reaction Al(C2H5)* + H* → Al* + C2H6* on Al/Cu-terminated η2-CuAl(001) (axes b < c < a); harmonic transition-state theory on RPBE//rev-vdW-DF2 (remark: a lower minimum lies just before the saddle); common logarithm of the rate constant of the forward reaction in s⁻¹ per site, at 200 °C and unit coverages -1.5; common logarithm of the rate constant of the forward reaction in s⁻¹ per site, at 300 °C and unit coverages 1.0; common logarithm of the rate constant of the forward reaction in s⁻¹ per site, at 400 °C and unit coverages 2.7
low-density a-InGaZnO$_{4}$ model with ρ = 5.53 g·cm⁻³, Zn atom (neighbours O at 1.89 and 1.92 Å; nearest metal Zn at 2.45 Å; 2.24 Å from the defect) with the most spin in its sphere at an O vacancy holding one H (charge 0; as H on metal; the missing O was bonded to 1 In and 2 Zn; nearest metals Zn at 1.5 Å, Zn at 2.2 Å, In at 2.3 Å, Ga at 3.0 Å and Zn at 3.4 Å); HSE06 on r²SCAN geometries (remark: a learned potential made the glass; it may ionize in a larger cell; this form is never the stable one in HSE06); N$_{s}$↑ − N$_{s}$↓ in the atom's PAW sphere 0.103 electrons; atomic p spin population (PAW sphere) 0.064 electrons; d component of the site-projected spin magnetisation (PAW sphere) 0.003 electrons
bare Rh(111) substrate, ordered monolayer of the phosphonic acid C6H7O3P (R-PO(OH)2 → RPO3H* + ½ H2, R = phenyl); BEEF-vdW on rev-vdW-DF2 geometries (remark: not checked against measurements; a small difference, which magnifies errors); energy change per molecule added on taking the packing density from 3.22 to 4.02 per nm² (negative if energy is released) -1.5 eV; energy change per molecule added on taking the packing density from 4.02 to 4.60 per nm² (negative if energy is released) 1.0 eV
β-Si$_{3}$N$_{4}$(0001) terminated with 6.0 NH$_{2}$ and 6.0 NH groups per nm², reaction N-H* + TiBr4 → N-TiBr3* + HBr (first ligand exchange), 1.50 nm² cell; transition-state theory on HSE06-D3(BJ)//r²SCAN+rVV10 with a ωB97M-V cluster correction (remark: r2SCAN+rVV10 missed its lab check on barriers; a lower path may exist); log k (k in s⁻¹) for crossing the barrier from an intermediate, 400 °C 5.3
trigonal lithium metaniobate, vanadium substitutional on Li; DD-RSH-CAM (remark: less sure for a partly filled d or f shell; this method missed its lab check); E(+1/0) - E$_{VBM}$ 5.38 eV; E$_{CBM}$ - E(+1/0) 0.82 eV
monoclinic hafnium(IV) oxide, Nb$_{Hf}$–v$_{O}$ complex, charge +2, spin 1/2, on the O site with 3 Hf at a mean 2.08 Å, about C1 symmetry, nucleus: Nb with 6 O at 1.92 to 2.24 Å, part of the defect and with the most spin; PBEsol on HSE06 geometries; site spin magnetisation (Voronoi-cell integration) 0.452 electrons
a regular C-C bond with added F near the interface of SiO2 on the polar faces of 4H-SiC (model 4), 1.1 Å into the 4H-SiC from interface 1, the Si face, (0001), of 4H-SiC against SiO2; TASK (remark: one site in one model; the passivant doesn't stay bonded at the defect; the defect moves or rebonds away from this site; its depth differs with its charge; the same calculation in HSE06 missed its lab check); Fermi level above the 4H-SiC VBM at which charge states +1 and -1 have equal formation energy 0.88 eV
aqueous-phase reaction in which ClO⁻ oxidizes the Ge-Ge bond of the germanium model cluster GeH(OH)$_{2}$-GeH$_{3}$, 3 further explicit waters, etchant at 1 mol/L, multistep oxidation; B3LYP-D4/C-PCM (remark: this method missed its lab check; only the oxidant's O transfer was searched, and its Cl transfer may be much faster; ωB97M-V's barriers for Ge and SiGe are far above those from measured etch rates); free-energy increase ΔG at 25 °C between the two states identified by ωB97M-V as setting the barrier 65.6 kJ/mol
bare Si0.5Ge0.5(100), with buckled dimers (p(2×2)), surface Si atom (bonded to 2 Si and Ge, and to Cl of the adsorbate; 0.7 Å below the adsorbate-free surface's top heavy atom) beside reacted AlMe2Cl (split into CH3AlCl (on Ge and Si) and CH3 (on Si)), coverage 0.82 per nm²; r²SCAN on r²SCAN+rVV10 geometries (remark: one random arrangement of the alloy; other products may be lower); initial-state Bader charge of Si (no core hole) 0.14 e; Si Bader charge (core-hole state, incl. hole charge) -0.65 e
antiferrodistortive strontium titanium trioxide, v$_{Ti}$–H$_{i}$ complex, charge -3, C1 but nearly Cs symmetry, local vibrational mode: the only one, mainly a stretch of O-H; DFT-r2SCAN (remark: the perfect host has unstable modes in r2SCAN); change in harmonic wavenumber upon deuteration at the defect's H site -982.1 cm-1; ν(H)/ν(D) (harmonic, H → D at the defect) 1.373; change in harmonic vibrational frequency on ¹⁸O labelling of one ¹⁶O lying 0.97 Å from the H of the defect -11.8 cm-1
zirconium(IV) carbide (ZrC) [Fm-3m, no. 225], Rh$_{i}$; optB86b-vdW on r²SCAN geometries (remark: not checked against measurements; it pushes an atom of C off its site); heat of solution of Rh from bulk rhodium 6.37 eV
bare β-Ga2O3(010), etch step *GaBr2 + HBr(g) → *GaBr2-Br + H (on 1 O) (HBr splitting its H-Br bond; once the site has reacted with 2 HBr), 1.37 nm² cell; r²SCAN+rVV10 (remark: not checked against measurements; the surface is metastable, as it has a lower form); E$_{ads}$ = E(surface + reactant) − E(surface) − E(reactant) -0.41 eV
diamond-cubic Ge [Fd-3m], Cd on Ge's site, at the measured lattice, charge 0, spin 1, about C3v symmetry, nucleus: Cd with 4 Ge at 2.51 to 2.57 Å, part of the defect, 2.57 Å from the atom with the most spin; r²SCAN on HSE06 geometries (remark: probably depends on the cell's size; sensitive to the k-mesh; rough, as it's sensitive to the k-mesh; the isotropic part lacks core polarization); ¹¹¹Cd isotropic hyperfine coupling constant 79.7 MHz; anisotropic ¹¹¹Cd hyperfine coupling constant b (A∥ = a + 2b) 21.1 MHz
the gas-phase dissociative ionization e⁻ + CoCp(NCMe) → Co(NCMe)⁺ + Cp + 2 e⁻, NCMe: acetonitrile; B2GP-PLYP-D3(BJ)//ωB97X-D3(BJ) (remark: not checked against measurements; a ground state's spin is unsure; spin-contaminated); E$_{th}$ (thermochemical, 0 K) 8.73 eV
transition state for the gas-phase protolysis reaction SiCl$_{4}$ + CH$_{3}$SH → SiCl$_{3}$SCH$_{3}$ + HCl, singlet path; ωB97X-D3(BJ); Si···Cl separation in the bond undergoing cleavage 2.60 angstrom; order of the breaking silicon-chlorine bond from Mayer analysis 0.52; H···S separation in the bond undergoing cleavage 1.48 angstrom; order of the breaking hydrogen-sulfur bond from Mayer analysis 0.64; distance between the Si and S atoms of the bond being made 2.23 angstrom; Mayer bond order between the bond-forming Si and S atoms 0.89
adsorbate-free Cu(111), C atom (bonded to 3 H and N; one of 4 alike) of intact adsorbed Hf(NEtMe)4, coverage 0.67 per nm²; r²SCAN ΔSCF on r²SCAN+rVV10 geometries (remark: not checked against measurements); core-level C 1s binding-energy shift (relative to C bonded to 3 H and N in gaseous Hf(NEtMe)4, a mean over 4 such atoms, after adding the adsorbate-free surface's work function) -0.62 eV; initial-state part of the C 1s shift (relative to C bonded to 3 H and N in gaseous Hf(NEtMe)4, a mean over 4 such atoms, after adding the adsorbate-free surface's work function) 1.45 eV; final-state (screening) part of the C 1s shift (relative to C bonded to 3 H and N in gaseous Hf(NEtMe)4, a mean over 4 such atoms, after adding the adsorbate-free surface's work function) -2.07 eV
amorphous Ga-Zn mixed oxide with a molar Ga-to-Zn ratio of 1:2, O atom (neighbours Ga at 1.86 Å (which has 4 O), Ga at 1.91 Å (5 O), Zn at 1.94 Å (4 O)), defect-free, quenched sample 6; r²SCAN ΔSCF (remark: not checked against measurements; a learned potential made the glass); O 1s core-level binding energy shift relative to the O average in the defect-free film 0.08 eV
amorphous Ga-Zn oxide (Ga:Zn = 1:5), Zn atom (bonded to 4 O; 3.47 Å from the defect) at an O vacancy holding two H (charge 0; as two H on metals; the missing O was bonded to 1 Ga and 3 Zn; nearest metals Ga at 1.8 Å, Zn at 2.0 Å, Zn at 2.7 Å, Zn at 2.8 Å and Zn at 3.1 Å); HSE06 on r²SCAN geometries (remark: such values missed their lab check; a learned potential made the glass); ⁶⁷Zn quadrupolar coupling constant C_Q 18.1 MHz
amorphous Ga-Zn oxide (Ga:Zn = 2:1), Ga atom (bonded to 4 O; 3.73 Å from the defect) at an O vacancy (charge 0; the missing O was bonded to 2 Ga and 1 Zn; nearest metals Ga at 1.6 Å, Zn at 1.8 Å, Ga at 2.3 Å, Ga at 2.5 Å and Zn at 3.4 Å); DFT-r2SCAN (remark: not checked against measurements; a learned potential made the glass; with the core hole its sign may differ); initial-state ΔBE(Ga 1s) vs. the Ga mean in the defect-free film 0.15 eV; Ga 1s BE shift (initial state only, same atom, defective minus pristine) 0.36 eV
T-phase (P42/nmc) ZrO$_{2}$ (110) film with 6 layers of metal ions and vacuum on both sides, indexed on a 3.6 × 3.6 × 5.2 Å cell, with 1 HCl taken up on each face per 26 Å² cell; HSE06 on r²SCAN+rVV10 geometries (remark: this method missed its lab check; it may have no barrier to the lower form; sensitive to the arrangement of H; only metastable; the k-mesh can miss a band edge); ionization energy from the bulk VBM at the surface with the higher vacuum level 8.64 eV; ionization energy (IE) from the bulk VBM to the lower of the two faces' vacuum levels 8.50 eV
interstitial-type H defect near the boundary of non-crystalline La$_{2}$O$_{3}$ on non-crystalline SiO$_{2}$, 1.6 Å into the amorphous La2O3 from interface 2, bonded to 1 La + 1 O at charge +1, bonded to 4 La at charge -1; HISS (remark: one site in one model; a metastable level in HSE06; the H stays a proton, with its electrons on the stack's own atoms; the same calculation in HSE06 missed its lab check); +1/0 CTL referenced to the VBM of amorphous La$_{2}$O$_{3}$ 4.70 eV
gaseous As(SMe)3⁻, doublet, anion of: tris(methanethiolato)arsine; ωB97X-D3(BJ); shortest center-to-ligand As-S distance 2.237 angstrom; longest center-to-ligand As–S distance 2.849 angstrom; smallest sulfur–arsenic–sulfur angle 97 °; maximum S-As-S angle 101 °
interstitial C near the interface of amorphous Al2O3 on amorphous InGaZn4O7, 3.5 Å into the amorphous InGaZn4O7 from interface 2, bonded to 3 O at charge +4, bonded to 1 In + 2 O at charge +2; DFT-HSE06 (remark: one site in one model; includes a wider rearrangement of the stack; not converged with the cell's size; this method missed its lab check); U_eff (q = +3) -2.45 eV
α-cristobalite SiO2(101) with 4.9 single silanols per nm², band of the Si-O stretch of OH bonded to Si (one mode per cell) at the reacting site after the step O-H* + GaMe3 → O-GaMe2* + CH4, 1.6 nm² cell; DFT-PBEsol (remark: the product may have lower forms); mean bond distance of the stretching bonds 1.639 angstrom
Li/Hf co-doped zinc-blende GaN (4.17% Li and 8.33% Hf, as fractions of cation sites), stress-free, one quasi-random Ga42Hf4Li2N48 cell; DFT (LDA) (remark: not checked against measurements); unit-cell parameter a 4.496 angstrom
the reaction Al(N(CH3)2)3* → Al(N(CH3)2)2* + N(CH3)2* on Al/Sc-terminated Al3Sc(111) precovered with 2.0 acac per nm², 2.03 nm² cell, acac: acetylacetonate; RPBE//rev-vdW-DF2 (remark: the layer rearranges into a higher form than its reference, and a lower one may exist; the reactant is unbound in this method, so this means little); forward activation barrier from the adsorbed reactant 0.75 eV
SiH$_{3}$Cl* dissociation into SiH$_{2}$Cl* and H* on Si-terminated NiSi$_{2}$(111) with 15.6 preadsorbed Ni atoms per nm², 1.15 nm² cell; harmonic transition-state theory on rev-vdW-DF2 (remark: this method missed its lab check on clean surfaces' barriers); log10 of the forward rate constant in s⁻¹ at 200 °C 11.8; log10 of the forward rate constant in s⁻¹ at 300 °C 12.1; log10 of the forward rate constant in s⁻¹ at 400 °C 12.2; common logarithm of the rate constant of the back reaction in s⁻¹ per site, at 300 °C and unit coverages 11.7; log10 of the reaction probability per incident gas molecule at 300 °C 0.0
ordered Hf$_{0.5}$Zr$_{0.5}$O$_{2}$ [Pc, no. 7], N$_{O}$–Sc$_{Hf}$ complex, polar orthorhombic phase, Hf and Zr in alternate (001) planes, charge +1, spin 1/2, on the O site with 2 Hf and 1 Zr at a mean 2.11 Å, about C1 symmetry, nucleus: O with 2 Hf at 2.12 to 2.29 Å and 2 Zr at 2.16 to 2.19 Å, 2.52 Å from the atom with the most spin; DD-PBE0 on HSE06 geometries; ¹⁷O A$_{iso}$ -5.89 MHz; ¹⁷O anisotropic HFCC A$_{aniso}$ (A∥ = A$_{iso}$ + 2A_aniso) -2.79 MHz; e²qQ/h for ¹⁷O -1.52 MHz; site spin magnetisation (Voronoi-cell integration) 0.014 electrons
Zn on Ta's site in amorphous Ta50N32O18, mean over sites; DFT-r2SCAN (remark: not checked against measurements; a learned potential made the glass; only 2 sites gave a value; sites were chosen for an easy hop of the host's atom); dopant–vacancy pair binding energy, adjacent Ta vacancy, positive if attractive 0.04 eV; jump barrier into an adjacent tantalum vacancy 0.81 eV; activation energy of the vacancy hop relative to that of Ta itself (difference in barriers minus vacancy binding) -1.14 eV
zinc-blende indium monophosphide, N$_{P}$–v$_{P}$ complex, in its lowest form at each charge; DFT-r2SCAN; P$_{min}$ (q = +1, E$_{F}$ at VBM), lowest principal value of the elastic dipole tensor P$_{ij}$ (P > 0 for expansion) -19.0 eV; second-largest principal value of the elastic dipole tensor P$_{ij}$ at q = +1 with the Fermi level at the valence band edge (positive sign for expansion) -13.3 eV; P$_{max}$(q = +1, E$_{F}$ = E$_{VBM}$), largest eigenvalue of the elastic dipole tensor (positive = expansion) -9.0 eV
monoclinic HfO$_{2}$(001) film on an amorphous SiO$_{2}$ substrate, O atom (bonded to 4 Hf at 2.06 to 2.26 Å; 2.6 Å from the defect's centre; 2.4 Å into the monoclinic HfO2 from the interface) at an O vacancy (charge -2; 3.5 Å into the monoclinic HfO2 from the interface) in a stack; PBEsol ΔSCF on HSE06 geometries (remark: atoms' shifts narrowly missed their lab check; one small model of the interface); O 1s core-level shift (CLS) referenced to the mean binding energy within the m-HfO$_{2}$ in the absence of the defect 0.21 eV; O 1s core-level shift in the initial-state approximation, referenced to the average over interior sites of defect-free m-HfO$_{2}$ 0.25 eV; O 1s ΔBE, final-state part (ref. mean line inside defect-free m-HfO$_{2}$) -0.04 eV
h-BN [P63/mmc], O on N's site next to O on N's site, at the measured lattice, charge +1, spin 1/2, about Cs symmetry, nucleus: N with 3 B at 1.43 to 1.48 Å, 2.9 Å from the atom with the most spin; PBEsol on HSE06 geometries; isotropic part of the nitrogen-14 hyperfine tensor 1.86 MHz; dipolar hyperfine coupling T of ¹⁴N (A∥ = A$_{iso}$ + 2T) 0.22 MHz; e²Qq/h (¹⁴N) -0.26 MHz; site spin magnetisation (Voronoi-cell integration) 0.004 electrons